First-principles data

| Compound | Symmetry | Method | Result | lab value |
|---|---|---|---|---|
| SnBr2 | P63/m | r2SCAN+rVV10 | shear modulus 10.1 GPa; Young's modulus 24.8 GPa; Poisson ratio 0.23; density 4.85 g/cm³; hydrostatic bulk modulus 14.5 GPa; universal anisotropy index 0.76 | SnBr2 (Pnma): density 4.92 g/cm³ |
| Na2PbBr4 | Cmmm | r2SCAN+rVV10 | mean Bader basin volume (Na) 9.8 Å³; mean Bader basin volume (Pb) 24.6 Å³; mean Bader basin volume (Br) 41.5 Å³ | - |
| CaInPuBr6 | P-31c | r2SCAN+U | nearest neighbours (Pu–Br) 2.89 Å; nearest neighbours (Ca–Br) 2.90 Å; nearest neighbours (In–Br) 3.31 Å | - |
| C14H16Cl2GaNP2S2 | P-1 | r2SCAN+rVV10 | mean Bader charge (N) -2.15 e; mean Bader charge (H) 0.07 e; mean Bader charge (Ga) 1.48 e; mean Bader charge (C) -0.23 e; mean Bader charge (P) 2.83 e; mean Bader charge (S) -0.83 e | - |